Computed values

Compound; System; Functional; Remark; Long-range diffusion barrier relative to the most stable site, q = +2 [eV]
V_O in low-density a-InGaZnO4 (5.53 g/cm³); independent structural model 7 with 168 atoms; HSE06; "a learned potential made the glass; not checked against measurements"; 1.69